First-principles data

1. Ga2AlNP2 in Imm2, at 4 GPa: hybrid DFT (HSE06) calculated smallest direct gap 1.254 eV
2. CsFrAt2 in P4/mmm, +1.6% biaxial strain in the (001) plane: SCAN0 calculated smallest direct gap 4.415 eV
3. Ga6AlP3Bi4 in R3m: DFT (r2SCAN) density 6.100 g/cm³, mean distance to the nearest neighbour 2.522 Å, lattice constant a 4.218 Å, lattice constant c 72.83 Å, mean distance from the Bi site to its 4 nearest neighbours 2.678 Å
4. Cd2ZnSTe2 in Cm: DFT (r2SCAN) lattice constant a 14.39 Å, lattice constant b 4.372 Å, lattice constant c 6.179 Å, density 5.436 g/cm³, mean distance to the nearest neighbour 2.520 Å, β of the conventional cell 114.8 °